PBEsol (partly with r²SCAN force constants) + T-matrix gives selenium replacing oxygen in α-Al₂O₃ (net charge +4, off-centre Se in the optimised geometry, akin to an interstitial with an adjacent vacancy) (remark: not checked against measurements; the defect's scattering is probably a little low; a charged defect's resonance can depend on the cell's size) a lowest resonance frequency of phonon scattering from scattering phase shifts, sharp and broad resonances alike of 3.4 THz. r²SCAN+rVV10 gives a surface Ga atom (bonded to 4 O, and to Cl of the adsorbate; 2.3 Å below the adsorbate-free surface's top heavy atom) beside the adsorbed product of the step O-H* + O-ZrCl3* → (O)2ZrCl2* + HCl (earlier: ZrCl4 binds at O-H and loses Cl as HCl) on amorphous InGaZnO4 with 6.9 OH per nm² (coverage 0.86 per nm²) (remark: one small patch, and a learned potential made the glass; the surface is metastable, as it has a lower form; the product may have lower forms) a distance from Ga to its nearest bonded O neighbour of 1.85 Å, a d_max(Ga–O) of 1.95 Å and a distance from surface Ga to the bonded Cl atom of the adsorbate of 2.60 Å. HSE06 ΔSCF on r²SCAN+rVV10 geometries gives an O atom (bonded to O and Si of the surface) of reacted atomic O (turned into HO2 (with OH from the slab, on Si)) on α-quartz SiO₂(10-10) bearing 7.6 vicinal Si-OH per nm² (surface coverage 0.76 nm⁻²) (remark: not checked against measurements; other products may be lower; less sure, as electrons probably drifted into a level that the hole pulls down) a XPS chemical shift of O 1s vs. O bonded to 2 H in H₂O(g) of -0.47 eV. RPBE on rescaled r²SCAN geometries predicts that a suspended 2.04 nm diameter [100]-oriented nanowire of WSi₂ (space group I4/mmm) (78 atoms per unit cell, composition W₂₆Si₅₂) (remark: this method missed its lab check on elements' work functions) has an electron work function of 4.44 eV. HSE06 on r²SCAN geometries predicts that an O atom (bonded to 3 Ga; 3.06 Å from the defect) at an O vacancy (charge +2; the missing O was bonded to 4 Ga; nearest metals Ga at 2.2 Å, Ga at 2.3 Å, Ga at 3.1 Å, Ga at 3.1 Å and Ga at 3.1 Å) in a-InGaO (In:Ga = 1:5) (remark: such values missed their lab check; a learned potential made the glass; includes a lasting rearrangement of the glass) has a nuclear quadrupole coupling constant C_Q of ¹⁷O of 4.46 MHz. transition-state theory on RPBE with PBEsol's prefactor predicts that a single Pt adatom on Pt(111) under 1.5% of biaxial tension (remark: not checked against measurements) has a k_hop per path along the easiest direction (T = 25 °C) of 2.7e+06 s⁻¹, a k_hop per path along the easiest direction (T = 100 °C) of 4.2e+07 s⁻¹, a k_hop per path along the easiest direction (T = 250 °C) of 9.6e+08 s⁻¹ and a k_hop per path along the easiest direction (T = 400 °C) of 5.4e+09 s⁻¹. HSE06 on r²SCAN geometries predicts that interstitial magnesium atom at a 90° Shockley partial dislocation in Si (space group Fd-3m) (Burgers vector 1/6⟨112⟩, line along ⟨110⟩, glide plane (111), core structure: glide set, with the single-period reconstruction, one defect per 15.4 Å of line) (remark: the same calculation in r2SCAN missed its lab check; the clean core has a lower form, which was corrected for) has a defect–dislocation interaction energy at EF = Eg/2 above the VBM, attraction counted as positive, charge +1 at the core and +2 in bulk of 0.83 eV, a defect–dislocation binding energy for q = +2, positive for attraction of 0.70 eV and a defect–dislocation binding energy for q = +1, positive for attraction of 1.18 eV. PW6B95-D3(BJ)//ωB97X-D3(BJ) predicts that gaseous Mo(N(CH3)2)3(HCOO) has a ΔE(singlet → triplet) of 11.3 kJ mol⁻¹. transition-state theory with Eckart tunneling on ωB97M-V//ωB97X-D3(BJ) gives the addition reaction MoOCl₃ + SiH₂Cl₂ → Mo(SiH₂ClO)Cl₄ in the gas phase (remark: not checked against measurements; may be far slower at low pressure) a log10 k at 100 °C (high-pressure limit, k in cm³ molecule⁻¹ s⁻¹) of -24.5, a log10 k at 200 °C (high-pressure limit, k in cm³ molecule⁻¹ s⁻¹) of -22.6, a log10 k at 300 °C (high-pressure limit, k in cm³ molecule⁻¹ s⁻¹) of -21.4 and a log10 k at 400 °C (high-pressure limit, k in cm³ molecule⁻¹ s⁻¹) of -20.5. HSE06 ΔSCF on r²SCAN+rVV10 geometries predicts that a surface Ga atom (bonded to 4 O; 0.7 Å below the adsorbate-free surface's top heavy atom) beside reacted H2S (split into SH (on Ga) and H (on O)) on bare (010)-oriented β-Ga₂O₃ surface (surface coverage 0.73 nm⁻²) (remark: its lab check passed, but had no case like this; the surface is metastable, as it has a lower form; its calibration, in a metal, may not carry over; other products may be lower) has a Ga 2p3/2 core ionization energy (relative to the vacuum level of the surface with no adsorbate, calibrated using one experimental peak) of 1124.22 eV. RPBE//rev-vdW-DF2 predicts that the surface reaction MoBr₄* → MoBr₃* + Br* over Si-terminated Mo₃Si(110) with a preadsorbed Br density of 7.4 per nm² (1.35 nm² surface supercell) has a transition-state level on the energy profile, with the gas-phase reactant as zero of 4.95 eV. HSE06 predicts that extra Ga atom at an interstitial site near the amorphous Al₂O₃/amorphous InGaZn₄O₇ interface (4.7 Å into the amorphous Al2O3 from interface 1, bonded to 5 O at charge +3, bonded to 1 Al + 2 O at charge +1) (remark: one site in one model; this method missed its lab check) has an isotropic HFCC (69Ga) of the atom with the largest spin population, charge state +2 of 5449.5 MHz.